Calculated properties

Formula  Symmetry  Method  max. principal optical refractive index extrapolated to zero photon energy  Oscillator energy in the single-oscillator model of refractive index dispersion [eV]
magnesium cyanamide  R-3m, #166  r2SCAN with the gap of HSE06, with independent particles  2.29  8.4